Calculated properties

CMg2OSc6 (space group Fm-3m, #225), neutral v_O center, 40-atom cell, from the pure elements; DFT (LDA) (remark: doubtful: it includes the strain energy of another functional's geometry); formation energy 7.04 eV